[HSE] Zn3ScMg in P2_1/m, #11, neutral V_Sc defect, 40-atom cell, from the pure elements (remark: doubtful: it includes the strain energy of another functional's geometry): formation energy = 2.55 eV
[r²SCAN+rVV10] Al6CrHf in P4/mmm, #123, neutral Cr_Hf defect, 32-atom cell, from the pure elements: formation energy = 1.73 eV
[HSE] Sn4Rh3InSr2 in P-4m2, #115, neutral In_Sn defect (site 2 of 3), 30-atom cell, from the pure elements (remark: doubtful: it includes the strain energy of another functional's geometry): formation energy = 0.32 eV
[PET-OMat-S (machine-learned potential)] Ni5Pt4Fe2 in C2/m, #12, neutral V_Ni defect (next to 3 Fe, 5 Ni and 4 Pt), 33-atom cell, from the pure elements: formation energy = 1.50 eV
[rev-vdW-DF2] Sn8Cu3Au5 in P3m1, #156, neutral N_i defect, 48-atom cell, from the pure elements (remark: doubtful: it includes the strain energy of another functional's geometry): formation energy = 2.45 eV
[vdW-DF-cx] SrTcO3 in Imma, neutral O vacancy (4-fold site), 30-atom cell, from the pure elements (remark: doubtful: it includes the strain energy of another functional's geometry): formation energy = 4.39 eV
[PET-OMat-S+D3(BJ) (machine-learned potential)] Bi2Ni2HfMg in Fdd2, #43, neutral Hf_Bi defect, 24-atom cell, from the pure elements: formation energy = 1.51 eV
[r²SCAN+SOC] BaCaMgAu2 in I-4m2, neutral Ba vacancy, 25-atom cell, from the pure elements (remark: doubtful: it includes the strain energy of another functional's geometry): formation energy = 2.56 eV